| crystal | space group | theory | average volume per atom [Å^3/atom] |
|---|---|---|---|
| tetragonal LiBeVO4 | I-4 | r2SCANh | 10.9 |
| LaPt3Be2 | P6/mmm | r²SCAN | 15.6 |